{"compound": "TaSnTe2Se2", "system": "sheet", "method": "PBE", "remark": "doubtful", "work function [eV]": 5.21}